Calculations on an inhibitor layer of hexanethiol (bound by HexSH → C6H13S* + ½ H2) on bare Cu(111) surface (in-plane cell area 1.48 nm²) with rev-vdW-DF2//r2SCAN+rVV10 (remark: r2SCAN+rVV10 missed its lab check on layers' densities and losses) yield a reaction energy per additional molecule on increasing the coverage from 4 to 4.7 nm⁻² of -1.37 eV, a reaction energy per additional molecule on increasing the coverage from 4.7 to 5.4 nm⁻² of -1.09 eV, a reaction energy per additional molecule on increasing the coverage from 5.4 to 6.1 nm⁻² of -1.60 eV and a reaction energy per additional molecule on increasing the coverage from 6.1 to 6.7 nm⁻² of 2.44 eV. With HSE06, we obtain for a Re substitutional on Mg (Re_Mg) in periclase (MgO) (chemical potentials referenced to the elemental phases) (remark: a hybrid suits this metal reservoir poorly; not checked against measurements) a defect formation energy at mid-gap of 5.59 eV, a preferred defect charge q with the electron chemical potential at mid-gap of 2 e, a formation energy E_f of the defect with charge +4 for a Fermi level at the top of the valence band of -2.38 eV, a formation energy E_f of the defect with charge +3 for a Fermi level at the top of the valence band of -2.05 eV, a formation energy E_f of the defect with charge +2 for a Fermi level at the top of the valence band of -0.95 eV and a formation energy E_f of the defect with charge +1 for a Fermi level at the top of the valence band of 2.66 eV. With r2SCAN+rVV10, we obtain for an Os monomer at an A step, the kind with square microfacets, on Os(0001) a minimum Os distance at the step's foot of 2.48 angstrom, a q_Bader at the step foot of -0.11 e and an absolute Hirshfeld spin moment at the foot of the step of 0.01 μ_B. Calculations on Ca/O co-substituted wurtzite AlN (4.17% of cation sites Ca, 4.17% of anion sites O) (no applied stress, one SQS realization with cell contents Al46Ca2N46O2) with r2SCAN (remark: the same calculation in r2SCAN+rVV10 missed its lab check) yield an ε_xx^∞ (x ⊥ c) of 4.19 and an ε∞ (E ∥ c) of 4.37.